Task: estimate the r2SCAN on r2SCAN+rVV10 geometries result for intact adsorbed Mo(CO)6 on clean (100) surface of copper (coverage 0.99 per nm²) (remark: at best metastable, as a reacted form is lower).
Answer: Φ (with adsorbate) 4.71 eV